Computed values

Crystal	Symmetry	System	Theory	Remark	Result
trigonal ordered W0.5Mo0.5Se1.75Te0.25	#156	-	GFN1-xTB (tight binding)	-	lowest optical phonon at the zone centre (negative if imaginary) 13.75 cm⁻¹
WTi3Si4	Pmm2	at 8 GPa	r²SCAN	-	lattice constant a 2.928 Å; lattice constant b 8.084 Å; lattice constant c 4.755 Å; density 6.488 g/cm³; mean distance to the nearest neighbour 2.590 Å; shortest distance from W to its first shell of neighbours 2.575 Å
rock-salt tantalum carbide	#225	(001) biaxial strain, ε_∥ = -2.4%, ε_⊥ = 0	PET-OMAD-S (machine-learned potential)	without LO-TO splitting	highest zone-center phonon 647 cm-1
cubic silver(I) oxide	-	under biaxial strain of +1.6% in the (001) plane	r²SCAN	-	lowest optical phonon at the zone centre (negative if imaginary) 42.59 cm⁻¹